{"compound": "α-cristobalite SiO2(101) with 4.9 single silanols per nm²", "system": "band of the O-H stretch of hydrogen-bonded OH bonded to Ta (one mode per cell) at the reacting site before the step Ta-O-H* + HfCl4 → Ta-O-HfCl3* + HCl (earlier: TaCl5 binds at O-H and loses Cl as HCl, then H2O replaces the grafted group's Cl with OH, releasing HCl (four times)), 1.6 nm² cell", "method": "r2SCAN+rVV10", "remark": "not checked against measurements", "integrated IR absorption intensity per cell, polarised along the surface normal [km/mol]": 190}